Simulation summary

oxygen-vacancy–hydrogen complex near the interface of an amorphous HfO2 film on amorphous SiO2 (0.3 Å into the amorphous HfO2 from interface 1) was studied in HSE (remark: one site in one model; a metastable level; this method missed its lab check), where its transition level above valence band of amorphous HfO2 (+1/0) equals 4.70 eV.
Within r²SCAN, near-interfacial V_O in an amorphous HfO2/Al2O3 bilayer, both layers amorphous (0.5 Å into the amorphous Al2O3 from interface 2, at a site bonded to 2 Al + 1 Hf) (remark: one site in one model; a metastable level in HSE06; the glass itself may hold the carrier; the same calculation in HSE06 missed its lab check) is found to have a transition level above valence band of amorphous HfO2 (0/-1) of 4.18 eV and a transition level above valence band of amorphous HfO2 (-1/-2) of 4.09 eV.